{"formula": "RuFeRhGa", "sg": "F-43m", "xc": "DFT-r2SCAN", "remark": "without LO-TO splitting", "highest optical phonon frequency at Γ [1/cm]": 238}
{"formula": "SrLaCuSe3 (strontium lanthanum copper selenide)", "sg": "P2_1/m", "xc": "PET-OMAD-S (machine-learned potential)", "remark": "without LO-TO splitting", "highest optical phonon frequency at Γ [1/cm]": 183}
{"formula": "AuRhO2 (gold rhodium oxide)", "sg": "P6_3/mmc", "xc": "MACE-MPA-0 (machine-learned potential)", "remark": "without LO-TO splitting", "highest optical phonon frequency at Γ [1/cm]": 522}
{"formula": "intermetallic SrAu4CuGa2", "sg": "R-3m", "xc": "DFT-PBEsol", "remark": "without LO-TO splitting", "highest optical phonon frequency at Γ [1/cm]": 191}
{"formula": "intermetallic Zr2Sn", "sg": "Pnma", "xc": "DFT-PBEsol", "remark": "without LO-TO splitting", "highest optical phonon frequency at Γ [1/cm]": 211}
{"formula": "AsBa2Pd6Si", "sg": "R-3m", "xc": "DFT-PBEsol", "remark": "without LO-TO splitting", "highest optical phonon frequency at Γ [1/cm]": 426}
{"formula": "AsP5Y6", "sg": "C2/m", "xc": "PET-OMAD-S (machine-learned potential)", "remark": "without LO-TO splitting", "highest optical phonon frequency at Γ [1/cm]": 301}
{"formula": "intermetallic Zr2Zn3", "sg": "Fdd2", "xc": "DFT-PBEsol", "remark": "without LO-TO splitting", "highest optical phonon frequency at Γ [1/cm]": 253}
{"formula": "intermetallic LaPdGaAl2", "sg": "Imm2", "xc": "PET-MAD-S 1.6 (machine-learned potential)", "remark": "without LO-TO splitting", "highest optical phonon frequency at Γ [1/cm]": 308}
{"formula": "intermetallic Ni4ZnAl", "sg": "C2/m", "xc": "DFT-PBEsol", "remark": "without LO-TO splitting", "highest optical phonon frequency at Γ [1/cm]": 342}
{"formula": "CrRu2", "sg": "C2/m", "xc": "MACE-MPA-0 (machine-learned potential)", "remark": "without LO-TO splitting", "highest optical phonon frequency at Γ [1/cm]": 225}
{"formula": "Fe5Pt3PdNi", "sg": "P4mm", "xc": "EAM (force field)", "remark": "without LO-TO splitting", "highest optical phonon frequency at Γ [1/cm]": 293}
{"formula": "V2TiMoO8 (vanadium titanium molybdenum oxide)", "sg": "Cmm2", "xc": "PET-OMat-S (machine-learned potential)", "remark": "without LO-TO splitting", "highest optical phonon frequency at Γ [1/cm]": 794}
{"formula": "Ba2CaBiO6 (barium calcium bismuth oxide)", "sg": "R-3", "xc": "DFT-PBEsol", "remark": "without LO-TO splitting", "highest optical phonon frequency at Γ [1/cm]": 620}
{"formula": "Co3Pt5", "sg": "P4/mmm", "xc": "MEAM (force field)", "remark": "without LO-TO splitting", "highest optical phonon frequency at Γ [1/cm]": 215}
{"formula": "LaFe2Si", "sg": "R-3m", "xc": "DFT-PBEsol", "remark": "without LO-TO splitting", "highest optical phonon frequency at Γ [1/cm]": 420}
{"formula": "Br6CaCsSb", "sg": "P312", "xc": "DFT-PBEsol", "remark": "without LO-TO splitting", "highest optical phonon frequency at Γ [1/cm]": 215}
{"formula": "Cu6Zn", "sg": "R-3", "xc": "DFT-PBEsol", "remark": "without LO-TO splitting", "highest optical phonon frequency at Γ [1/cm]": 233}
{"formula": "AgZn2Ga", "sg": "P4/mmm", "xc": "DFT-PBEsol", "remark": "without LO-TO splitting", "highest optical phonon frequency at Γ [1/cm]": 192}
{"formula": "potassium iododichloride (KICl2)", "sg": "P6_3/mmc", "xc": "SevenNet-0 (machine-learned potential)", "remark": "doubtful: it relaxed to a cell whose proportions differ from the given one's by over 8%; without LO-TO splitting", "highest optical phonon frequency at Γ [1/cm]": 281}
{"formula": "Y4ScAs5 (yttrium scandium arsenide)", "sg": "I4/m", "xc": "DFT-PBEsol", "remark": "without LO-TO splitting", "highest optical phonon frequency at Γ [1/cm]": 213}
{"formula": "ScHf2Zn9", "sg": "C2/m", "xc": "SevenNet-0 (machine-learned potential)", "remark": "without LO-TO splitting", "highest optical phonon frequency at Γ [1/cm]": 273}
{"formula": "intermetallic SrCa3Cu4", "sg": "P3m1", "xc": "SevenNet-l3i5 (machine-learned potential)", "remark": "without LO-TO splitting", "highest optical phonon frequency at Γ [1/cm]": 220}
{"formula": "GeIKO6", "sg": "P312", "xc": "MACE-MPA-0 (machine-learned potential)", "remark": "without LO-TO splitting", "highest optical phonon frequency at Γ [1/cm]": 656}